CH₃OH* dissociation to CH₂OH* and H* on the Ir(211) surface with 1.6 preadsorbed EtCp ligands per nm² (A = 1.82 nm²) was studied in rev-vdW-DF2 (remark: this method missed its lab check on clean surfaces' barriers; the barrier may be too high, as the path starts above the reactants' lowest state; the clean surface's cell may differ in width), where its transition-state energy relative to that on the clean surface, both referenced to the gas phase equals 0.18 eV. the reaction Mo(CH3C(O)CC(CH3)O)(acac)* → Mo(acac)* + CH3C(O)CC(CH3)O* on Mo(110) precovered with 11.4 O per nm² (1.75 nm² cell, acac: acetylacetonate) was studied in r2SCAN+rVV10//rev-vdW-DF2 (remark: the same calculation in rev-vdW-DF2 missed its lab check on clean surfaces' barriers; the layer has a lower arrangement that the search missed; the layer rearranges into a higher form than its reference, and a lower one may exist; the barrier may be too low, as DFT didn't follow the whole path; the clean surface was searched harder than the layer; the clean surface's cell may differ in width), where its transition-state energy relative to that on the clean surface, both referenced to the gas phase equals 3.81 eV.